* ZrS2 (zirconium disulfide) (space group R-3m), -2% biaxial strain parallel to (0001): r2SCAN+D3(BJ) volume 22.3 Å³/atom